We ran DD-r2SCAN on Ga on Al's site next to a vacancy of O in α-Al2O3 in R-3c (in its lowest form at each charge) (remark: not checked against measurements) and found that its lowest of the three principal elastic dipole components, charge +2, Fermi level pinned to the VBM (positive = lattice dilation) is 4.0 eV, its intermediate principal double-force moment of the defect (elastic dipole, positive = expansive), charge +2, Fermi level at the top of the valence band is 5.4 eV and its largest elastic dipole eigenvalue at charge +2, Fermi energy at the valence-band maximum (positive if the lattice expands) is 20.9 eV.
We ran DD-r2SCAN on Mg on Hf's site next to Nb on Hf's site in monoclinic HfO2 in P21/c (in its lowest form at each charge) (remark: the pair may not be bound; the supercell may bias an open shell's anisotropy; not checked against measurements) and found that its lowest of the three principal elastic dipole components, charge -3, Fermi level pinned to the VBM (positive = lattice dilation) is -0.1 eV, its intermediate principal double-force moment of the defect (elastic dipole, positive = expansive), charge -3, Fermi level at the top of the valence band is 4.7 eV and its largest elastic dipole eigenvalue at charge -3, Fermi energy at the valence-band maximum (positive if the lattice expands) is 15.9 eV.
When sulfur on the carbon site adjacent to scandium on the silicon site in 4H-SiC (lowest-energy configuration for each charge state) is calculated with DD-r2SCAN (remark: not checked against measurements), the lowest of the three principal elastic dipole components, charge +1, Fermi level pinned to the VBM (positive = lattice dilation) is 10.5 eV, the intermediate principal double-force moment of the defect (elastic dipole, positive = expansive), charge +1, Fermi level at the top of the valence band is 34.6 eV and the largest elastic dipole eigenvalue at charge +1, Fermi energy at the valence-band maximum (positive if the lattice expands) is 34.6 eV.
We ran HSE06 on germanium on the aluminum site adjacent to hafnium on the aluminum site in wurtzite AlN in #186 (lowest-energy configuration for each charge state) (remark: not checked against measurements) and found that its lowest of the three principal elastic dipole components, charge -1, Fermi level pinned to the VBM (positive = lattice dilation) is 12.3 eV, its intermediate principal double-force moment of the defect (elastic dipole, positive = expansive), charge -1, Fermi level at the top of the valence band is 23.8 eV and its largest elastic dipole eigenvalue at charge -1, Fermi energy at the valence-band maximum (positive if the lattice expands) is 26.7 eV.
We ran HSE06 on S on O's site next to Sn on Si's site in alpha-quartz SiO2 in P3221 (in its lowest form at each charge) (remark: the supercell may bias an open shell's anisotropy; not checked against measurements) and found that its lowest of the three principal elastic dipole components, charge +1, Fermi level pinned to the VBM (positive = lattice dilation) is -0.2 eV, its intermediate principal double-force moment of the defect (elastic dipole, positive = expansive), charge +1, Fermi level at the top of the valence band is 4.3 eV and its largest elastic dipole eigenvalue at charge +1, Fermi energy at the valence-band maximum (positive if the lattice expands) is 9.5 eV.
We ran HSEsol on Cl on O's site next to Mg on Ga's site in beta-Ga2O3 in C2/m (in its lowest form at each charge) (remark: the supercell may bias an open shell's anisotropy; not checked against measurements) and found that its lowest of the three principal elastic dipole components, charge +1, Fermi level pinned to the VBM (positive = lattice dilation) is 12.2 eV, its intermediate principal double-force moment of the defect (elastic dipole, positive = expansive), charge +1, Fermi level at the top of the valence band is 15.4 eV and its largest elastic dipole eigenvalue at charge +1, Fermi energy at the valence-band maximum (positive if the lattice expands) is 20.0 eV.
We ran HSE06 on silver on the zinc site adjacent to gallium on the zinc site in zincite (ZnO) (lowest-energy configuration for each charge state) (remark: not checked against measurements) and found that its lowest principal value of the force dipole tensor at defect charge q = 0 (positive when it dilates the crystal) is 6.2 eV, its median of the three elastic dipole tensor eigenvalues for the defect with charge 0 (positive when the crystal tends to expand) is 6.3 eV and its elastic dipole tensor, max. principal value (q = 0, > 0 for expansion) is 7.1 eV.